Task: estimate the r2SCAN+U+rVV10 result for CoNbI6 (space group Pc).
Answer: density 5.06 g/cm³ and energy above competing phases 33 meV/atom

Q: What does DFT-r2SCAN give for LuSeF (space group P63/mmc)?
A: The energy of formation is -3.07 eV per atom.

Task: estimate the DFT-r2SCAN result for La3MnN5 (space group I4/mcm, tetragonal).
Answer: volume 14.7 Å³ per atom

Q: What does PBEsol+DMFT at 600 K give for BaLaCrO4 (space group Cmc21, orthorhombic) (double counting: following, kelvin: 600)?
A: The magnetic ions' share of the states at the poorer edge of the gap by DMFT, taken as 0 if there is no gap or a wide band sets it is 74 %.

Q: What does DFT-r2SCAN give for Mn2BeB2 (space group Cmcm)?
A: The volume is 8.6 Å³ per atom.

Task: estimate the DFT-r2SCAN result for BaZrN2 (space group P4/nmm, tetragonal).
Answer: density 5.83 g/cm³, energy above competing phases -136 meV/atom and cohesive energy 5.86 eV/atom

Q: What does PBEsol+DMFT at 600 K with a fixed double counting, paramagnetic give for CoGeO4 (space group Cmmm, orthorhombic) (double counting: fixed, kelvin: 600)?
A: The paramagnet's gap by DMFT is 0.0 eV, the mass enhancement by DMFT is 2.7, the electronic heat capacity coefficient γ by DMFT, per formula unit is 26.2 mJ/(mol K²), the paramagnet's largest lasting local moment along one axis by DMFT is 0.8 μB and the largest instantaneous local moment along one axis by DMFT is 1.52 μB.

Task: estimate the DFT-r2SCAN result for La3Pt4In4 (space group Pbam).
Answer: density 10.19 g/cm³, energy above competing phases 78 meV/atom, cohesive energy 4.96 eV/atom and states at Fermi level 0.68 per eV per atom

Task: estimate the r2SCAN+rVV10 result for Tl3PbCl5 (space group P41, tetragonal).
Answer: density 6.45 g/cm³, energy above competing phases 5 meV/atom and cohesive energy 3.16 eV/atom

Task: estimate the DFT-r2SCAN result for ZrMnSi (space group Pnma, orthorhombic).
Answer: largest atomic moment 3.23 μB, magnetisation 0.00 T, size of the spin polarisation at Fermi level 0.0 % and lead of parallel spins over the best other order -71 meV per magnetic atom

Task: estimate the DFT-r2SCAN result for Ti2Ta3C3Br (space group P-3m1).
Answer: energy of formation -0.90 eV per atom

Q: What does DFT-HSE06 give for Li2TiN2 (space group P-3m1, trigonal)?
A: The calculated band gap is 1.90 eV.

Task: estimate the r2SCAN+rVV10 with independent particles and HSE06's gap, where absorption reaches 1 per μm result for Hg2P2Se6 (space group C2/c, monoclinic) (gap: HSE06, wavelength: 589, thickness: 500) (remark: by direct transitions alone, 0.15 eV above the indirect gap).
Answer: photon energy at which absorption reaches 1 per μm 2.05 eV

Q: What does DFT-r2SCAN give for CaZnF4 (space group I41/a, tetragonal)?
A: The shear modulus is 18 GPa and the Young's modulus is 50 GPa.

Q: What does DFT-HSE06 give for Li7N2Cl (space group C2/m, monoclinic)?
A: The calculated band gap is 2.24 eV.

Q: What does DFT-r2SCAN give for V2SbAsO6 (space group R3, rhombohedral)?
A: The largest atomic moment is 1.41 μB and the magnetisation is 0.00 T.